Calculated properties

Calculations on a Zr atom (in C9H17N2O3Zr; bonded to 2 N and 3 C, and to 2 O of the surface) of the adsorbed product of the step O-Zr(C5H5)(NMe2)2* + O3 → O-Zr(NMe2)2(C5H5O3)* (earlier: ZrCp(NMe2)3 binds at O-H and loses NMe2 as HNMe2) on hydroxylated (1̄11) face of monoclinic-phase ZrO₂ bearing 4.5 bridging OH groups per square nanometer (surface concentration Γ = 0.75 nm⁻²) with HSE06 ΔSCF on r²SCAN+rVV10 geometries (remark: its lab check passed, but had no case like this; its calibration, in a metal, may not carry over; the product may have lower forms; less sure for a transition metal in a compound) yield a core-level Zr 3d5/2 binding energy (from the vacuum level of the adsorbate-free surface, calibrated to one measured line) of 185.29 eV.